Q: What does r2SCAN give for the (101) facet of bct tin [I4/mmm, tetragonal] (15.4 Å thick film)?
A: The vacuum work function is 4.06 eV.
In experiments on Sn (β, I41/amd), the work function is 4.5 eV (outgassed surface, photoelectric threshold).

Task: estimate the PBEsol result for the (100) surface of SrCd2Ge2 [I4/mmm] (6.7 Å film).
Answer: vacuum work function 3.95 eV

Q: What does PBEsol give for the (112̄0) facet of ScZrP₂ [R3̄m, rhombohedral] (9.2 Å thick film)?
A: The vacuum work function is 3.93 eV.

Q: What does HSE12s give for the (010) facet of BaMg₅Pt₂ [Immm, orthorhombic] (4.1 Å thick film)?
A: The vacuum work function is 3.06 eV.